Calculated properties

Crystal, Case, Theory, Remark, O 1s XPS binding energy shift vs. the mean over O atoms in the defect-free film [eV]
"a-InGaZnO4 (low density, 5.53 g/cc)", "O atom (neighbours Zn at 2.02 Å (which has 3 O), In at 2.14 Å (5 O), In at 2.26 Å (5 O), In at 2.30 Å (6 O); 2.39 Å from the defect) at an O vacancy holding one H (charge +1; as H on metal; the missing O was bonded to 1 In and 2 Zn; nearest metals Zn at 1.5 Å, Zn at 1.6 Å, In at 2.5 Å, Ga at 2.9 Å and Zn at 3.4 Å)", HSE06 ΔSCF on r2SCAN geometries, "not checked against measurements; a learned potential made the glass; without the cell's charged background, about 0.2 eV higher per unit of positive charge", -0.28